Computed values

At the r²SCAN level, F6 Mo1 Sr1 (P312, No. 149) (+1.6% equibiaxial strain in (11-20), other strain components zero) (remark: doubtful: the cells may differ in a second way, such as a distortion that only some of them made, so their differences needn't come from the stated change) shows an elastic strain energy of 0.024 meV/atom and an average in-plane stress (tensile positive) of 1.199 GPa. According to MACE-MPA-0 (machine-learned potential), AlB2-type ZrB2 (P6/mmm) (+6.75% shear strain between [11-20] and [1-100]) has an elastic strain energy of 34.76 meV/atom and a τ_shear of 15.74 GPa. According to PET-MAD-S 1.6 (machine-learned potential), Si7 Sn1 (R3m, No. 160) (-3% biaxial strain parallel to (0001)) has an elastic strain energy of 22.52 meV/atom and an average in-plane stress (tensile positive) of -5.771 GPa. At the r²SCAN level, NaCl-type cadmium(II) sulfide (-1% biaxial strain parallel to (110)) shows an elastic strain energy of 1.828 meV/atom and an average in-plane stress (tensile positive) of -1.454 GPa. According to r²SCAN+SOC, chalcopyrite copper gallium ditelluride (I-42d, No. 122) (+1.5% uniaxial deformation along [110]) has an elastic strain energy of 1.399 meV/atom and a uniaxial tensile stress (negative in compression) of 1.084 GPa. According to MACE-MPA-0 (machine-learned potential), Ge7 Si1 Sn4 (P3m1, No. 156) (-3% equibiaxial strain in (0001), other strain components zero) has an elastic strain energy of 22.45 meV/atom and an average in-plane stress (tensile positive) of -4.795 GPa. According to SevenNet-l3i5 (machine-learned potential), Ta1 W5 (Cmmm, No. 65) (-2.4% uniaxial deformation along [001]) has an elastic strain energy of 6.869 meV/atom and a uniaxial tensile stress (negative in compression) of -5.609 GPa. At the DFT-LDA level, Ge1 Si3 Sn2 (I-4m2, No. 119) (+1% biaxial strain parallel to (001)) shows an elastic strain energy of 1.802 meV/atom and an average in-plane stress (tensile positive) of 1.146 GPa. According to r²SCAN+D3(BJ), Al5 As1 Ga1 P5 (Cm, No. 8) (+1% biaxial strain parallel to (001)) has an elastic strain energy of 2.443 meV/atom and an average in-plane stress (tensile positive) of 1.878 GPa. According to MACE-MPA-0 (machine-learned potential), Cd5 Se3 Te2 (R3m, No. 160) (-0.75% uniaxial deformation along [0001]) has an elastic strain energy of 0.292 meV/atom and a uniaxial tensile stress (negative in compression) of -0.380 GPa. According to DFT-LDA, Al2 Ga1 P3 (P3m1, No. 156) (+1% uniaxial deformation along [0001]) has an elastic strain energy of 0.949 meV/atom and a uniaxial tensile stress (negative in compression) of 1.535 GPa. According to GFN1-xTB (tight binding), fcc platinum (+2% uniaxial deformation along [111]) has an elastic strain energy of -2.567 meV/atom and a uniaxial tensile stress (negative in compression) of -1.724 GPa. At the GGA-PBEsol level, SrAgO2 (C2/m) (+2.4% uniaxial strain along [001]) shows an elastic strain energy of 2.342 meV/atom and a uniaxial tensile stress (negative in compression) of 2.071 GPa. At the GGA-PBEsol level, B1 Cl2 K1 O3 Zn2 (R32, No. 155) (-0.75% biaxial strain parallel to (0001)) shows an elastic strain energy of 0.769 meV/atom and an average in-plane stress (tensile positive) of -0.802 GPa. According to GGA-PBEsol, 4H-zinc(II) sulfide (+0.5% uniaxial deformation along [0001]) has an elastic strain energy of 0.062 meV/atom and a uniaxial tensile stress (negative in compression) of 0.621 GPa. At the DFT-LDA level, Li7 O6 Ta1 (R3, No. 146) (+2.4% equibiaxial strain in (0001), other strain components zero) shows an elastic strain energy of 7.281 meV/atom and an average in-plane stress (tensile positive) of 5.149 GPa. According to GGA-PBEsol, In2 N4 Sc1 Y1 (P4mm, No. 99) (-2% uniaxial deformation along [001]) has an elastic strain energy of 3.880 meV/atom and a uniaxial tensile stress (negative in compression) of -5.005 GPa. At the PET-OMAD-S+D3(BJ) (machine-learned potential) level, KNaCu2Se2 (P-3m1) (-3% biaxial strain in the (0001) plane) shows an elastic strain energy of 21.23 meV/atom and an average in-plane stress (tensile positive) of -6.002 GPa. At the HSE03 level, B4N2PAs (P3m1) (+2.25% shear strain between [11-20] and [0001]) shows an elastic strain energy of 2.288 meV/atom and a τ_shear of 3.557 GPa. At the MACE-MPA-0 (machine-learned potential) level, Co1 Fe1 Rh1 Si1 (F-43m, No. 216) (+2% uniaxial deformation along [001]) shows an elastic strain energy of 1.053 meV/atom and a uniaxial tensile stress (negative in compression) of 1.264 GPa. According to PBEsol+D3(BJ), Cd1 Li2 S4 Sn1 (I-42m, No. 121) (-3% biaxial strain parallel to (001)) has an elastic strain energy of 7.028 meV/atom and an average in-plane stress (tensile positive) of -1.778 GPa. According to GFN1-xTB (tight binding), Al1 In1 P2 (I-42d, No. 122) (+1.5% biaxial strain parallel to (001)) has an elastic strain energy of 3.006 meV/atom and an average in-plane stress (tensile positive) of 1.326 GPa. According to SevenNet-l3i5 (machine-learned potential), Al1 Co1 Nb1 Ni1 (F-43m, No. 216) (+2% uniaxial deformation along [111]) has an elastic strain energy of -0.711 meV/atom and a uniaxial tensile stress (negative in compression) of 0.811 GPa. At the PET-OMAD-S+D3(BJ) (machine-learned potential) level, Cl4 I2 In1 Na3 (P-1, No. 2) (+3% equibiaxial strain in (001), other strain components zero) shows an elastic strain energy of 6.873 meV/atom and an average in-plane stress (tensile positive) of 1.227 GPa.